DFT results

compound; space group; case; theory; remark; result
Gd2NiP2; P63/mmc; -; PBE+U; -; max. atomic spin moment ms 6.900 μB
Ce2BaSnO6; R3; -; DFT-r2SCAN; -; computed band-gap energy 1.6 eV
ScTaIr6B; F-43m; -; MACE-MPA-0 (machine-learned potential); -; average volume per atom 14 Å^3/atom
Sn4S2TeSe; Pm; under biaxial strain of -1.2% in the (001) plane; rVV10; -; "a 4.643 Å; cell length b 4.174 Å; lattice constant c 11.80 Å; crystal density 5.413 g cm⁻³; average nearest-neighbor distance 2.748 Å; minimum first-shell distance around S 2.686 Å"
Fe3SSe2; P4/nmm; -; rev-vdW-DF2; -; "a 3.625 Å; lattice constant c 15.83 Å; crystal density 5.707 g cm⁻³; average nearest-neighbor distance 2.228 Å; minimum first-shell distance around Fe 2.156 Å; largest Fe–ligand distance in the first coordination shell 2.564 Å"
MoSeTe; P-6m2; under biaxial strain of -3% in the (0001) plane; r2SCAN+D3(BJ); -; average volume per atom 22 Å^3/atom
MnFe2Ni9; P4/mmm; -; DFT-PBEsol; -; average volume per atom 11 Å^3/atom
ordered Hf0.6Zr0.4C; C2/m; -; PET-OMat-S (machine-learned potential); -; incompressibility 230 GPa
BiInSe3; -; freestanding sheet, biaxial in-plane strain ε = +3%; PBE+rVV10L; doubtful; VBM depth below vacuum 6.0 eV
CrWCN; R3m; -; WC; -; magnetic moment per atom 0.3 μB/atom
Rb3Cl2I; P-6m2; -; DFT (LDA); -; electron effective mass m* 0.38 mₑ
BiSbSe3; -; freestanding sheet; DFT (LDA); -; electron effective mass m* 0.11 mₑ
TiMn5Sn2; Amm2; under biaxial strain of -1.5% in the (100) plane; PET-OMat-S (machine-learned potential); -; "E_strain 4.396 meV per atom; direction-averaged in-plane stress σip (positive for tension) -3.358 GPa"
wurtzite AlN; -; (11-20) biaxial strain, ε∥ = +2.4%, ε⊥ = 0; PBE+D3; -; lowest optical phonon frequency at Γ (imaginary shown as negative) 233.2 cm-1
Pt2Ag2AlAs; P4mm; -; PET-OMAD-S (machine-learned potential); without LO-TO splitting; top zone-centre optical mode 335 cm-1
CdHgMn2S4; P3m1; -; PET-OMat-S (machine-learned potential); "not the ground state; without LO-TO splitting"; top zone-centre optical mode 298 cm-1